At the r²SCAN level, HfTiZn [P4/mmm] shows a ρλ along the worst axis of 23.9 ×10⁻¹⁶ Ω m². At the r²SCAN level, Nb₂PZr [Cmcm] shows a ρλ along the worst axis of 19.2 ×10⁻¹⁶ Ω m². According to r²SCAN, NbNi₉Y₂ [P4/mmm] has a ρλ along the worst axis of 34.8 ×10⁻¹⁶ Ω m². According to r²SCAN, La₂LiO₆Pt [P2₁/c] has a ρλ along the worst axis of 224 ×10⁻¹⁶ Ω m² and a spin polarization of the current of -98 %. According to r²SCAN, Hg₃Li₂Mg [P4/mmm] has a ρλ along the worst axis of 11.0 ×10⁻¹⁶ Ω m². At the r²SCAN level, BaRh₂Sn [P6₃/mmc] shows a ρλ along the worst axis of 87.7 ×10⁻¹⁶ Ω m². At the r²SCAN level, Ir₂Mo₂Ni₅ [P1̄] shows a ρλ along the worst axis of 14.7 ×10⁻¹⁶ Ω m². According to r²SCAN, Al₈IrY₂ [P4/mmm] has a ρλ along the worst axis of 32.1 ×10⁻¹⁶ Ω m². At the r²SCAN level, Ru₂V₃W [Cmmm] shows a ρλ along the worst axis of 11.5 ×10⁻¹⁶ Ω m². At the r²SCAN level, GaGeN₂V₄ [P6̄m2] shows a ρλ along the worst axis of 34.4 ×10⁻¹⁶ Ω m² and a spin polarization of the current of -14 %. At the r²SCAN level, In₇Pt₂Zr [I4/mmm] shows a ρλ along the worst axis of 37.4 ×10⁻¹⁶ Ω m². According to r²SCAN, Fe₆Si₅Ti [Immm] has a ρλ along the worst axis of 847 ×10⁻¹⁶ Ω m².